Calculated properties

At the DFT (r2SCAN) level, the Hf(Al) defect in tetragonal Al₃Ru₂ (space group I4/mmm) (lowest-energy inequivalent site) (remark: not checked against measurements) shows a dissolution energy of Hf with elemental bulk Hf and Al as reference states of -0.34 eV.

At the hybrid DFT (HSE06) level, N_O defect near the interface between amorphous SiO₂ and the amorphous InGaZnO₄ beneath it (0.3 Å into the amorphous SiO2 from interface 1, at a site bonded to 1 In + 1 Si + 1 Zn, Fermi level at the VBM of amorphous InGaZnO4, against N2 molecules and O2 molecules) (remark: one site in one model; includes a wider rearrangement of the stack; not converged with the cell's size; not checked against measurements) shows an E_form(q = +3) of -0.55 eV, an E_form(q = +2) of 1.46 eV and an E_form(q = -1) of 6.98 eV.